Crystal & Space group & Functional & me* [m_0] \\
\hline
Cs2AuBr & R3m & SCAN+rVV10 & 0.42 \\
Ge4I5Br3 & Cm & r2SCAN+rVV10 & 0.35 \\
cesium gallium scandium oxide (Cs2GaScO4) & P2/m & r2SCAN+D3(BJ) & 0.45 \\
rubidium calcium zinc fluoride (Rb2CaZnF6) & Fm-3m & r²SCAN & 0.50 \\